Calculated properties

| Crystal | Space group | Theory | Density ρ [g/cm3] | avg. NN distance r$_{NN}$ [Å] | Unit-cell parameter a [Å] | b [Å] | c lattice constant [Å] | Average Sb-site bond length (4 nearest neighbors) [Å] |
|---|---|---|---|---|---|---|---|---|
| orthorhombic GaAlNSb | Pmn2$_{1}$, orthorhombic | DFT-PBEsol | 5.391 | 2.110 | 3.104 | 8.604 | 5.362 | 2.845 |